compound  system  functional  remark  result
gas-phase DEA of Mg(OH)(acac) releasing the acac⁻ anion and neutral Mg(OH)  acac: acetylacetonato  ωB97M-V//ωB97X-D3(BJ)  not checked against measurements  thermochemical threshold E_th(0 K) 2.49 eV
second transition state in the aqueous oxidation of the Ge-Si bond of GeH3-SiH3 (a cluster model of SiGe) by H2O2 with HF  3 further explicit waters, etchant at 1 mol/L, its parts already together, multistep oxidation; at this point: Ge-O forms, Ge-Si breaks, O-O breaks and 2 H transfers  B3LYP-D4/C-PCM  -  r(Ge–Si_leaving) 2.496 Å; imaginary-mode frequency ν_i (magnitude) 528 cm-1; length of the forming Ge–O bond 2.653 Å; ∠(incoming group···central atom–leaving group) 41 degrees
In-Zn-O in the amorphous phase (In:Zn at. ratio 2:1)  O atom (bonded to 4 In; 2.91 Å from the defect) at an O vacancy holding two H (charge 0; as two H on metals; the missing O was bonded to 4 In; nearest metals In at 1.7 Å, In at 2.4 Å, In at 2.4 Å, In at 2.8 Å and Zn at 3.7 Å)  LAK on r²SCAN geometries  such values missed their lab check; a learned potential made the glass; includes a lasting rearrangement of the glass  C_Q(¹⁷O) 2.75 MHz
Ti(0001) (clean surface)  surface Ti atom (bonded to H and 9 Ti; 0.1 Å below the adsorbate-free surface's top heavy atom; one of 2 alike) beside reacted SiMe3Cl (split into C3H7Si (on Ti), 2 × H (on Ti) and Cl (on Ti)), θ = 0.84 nm⁻²  r²SCAN on r²SCAN+rVV10 geometries  other products may be lower  ground-state Bader charge of Ti -0.06 e; Ti Bader charge (core-hole state, incl. hole charge) -0.56 e